CoGa2F9 [C2/m]
functional: r2SCAN+U
shortest Co–F bond length: 1.85 Å
shortest Ga–F bond length: 1.86 Å

Cs$_2$TiPo$_3$O$_{12}$ [R-3m]
functional: r²SCAN
shortest Ti–O bond length: 1.95 Å
shortest Po–O bond length: 1.99 Å
shortest Cs–O bond length: 3.20 Å

UPdSb$_2$ [P4/nmm]
functional: r²SCAN
shortest Pd–Sb bond length: 2.74 Å
first-neighbor distance r(Sb–Sb): 3.11 Å
shortest U–Sb bond length: 3.21 Å

NiGaTe$_2$ [I-42d]
functional: r2SCAN+rVV10
shortest Ni–Te bond length: 2.46 Å
shortest Ga–Te bond length: 2.66 Å

Sr$_2$CaPd$_4$In$_3$ [P-4m2]
functional: r²SCAN
shortest Pd–In bond length: 2.67 Å
shortest Ca–Pd bond length: 2.83 Å
shortest Sr–Pd bond length: 3.42 Å

CaZnGa$_2$ [Cmcm]
functional: r²SCAN
first-neighbor distance r(Ga–Ga): 2.60 Å
shortest Zn–Ga bond length: 2.70 Å
shortest Ca–Ga bond length: 3.03 Å

YPt$_2$In$_3$ [P6/mmm]
functional: r²SCAN
shortest Pt–In bond length: 2.77 Å
shortest Y–Pt bond length: 3.32 Å

Sr$_2$ScCrO$_6$ [C2/m]
functional: r2SCAN+U
shortest Cr–O bond length: 1.82 Å
shortest Sc–O bond length: 2.07 Å
shortest Sr–O bond length: 2.60 Å